Simulation summary

Crystal, Symmetry, Case, Method, Specific surface energy [J m-2]
BiTe3, Cmcm, (010) surface plane, r2SCAN+D4, 0.18